Calculated properties

Formula, Case, Theory, Remark, Mass-weighted structural difference between the equilibrium geometries in charge states 0 and -1 [amu^½ Å]
an S vacancy near the interface of amorphous Al2O3 on monolayer MoS2, "1.5 Å into the monolayer MoS2 from interface 2, at a site bonded to 3 Mo", HSE06+D3(BJ), one site in one model; a nearby site is lower; a lower state of another sort isn't counted; a broken-symmetry spin state; this method missed its lab check; includes rebonding, 3.9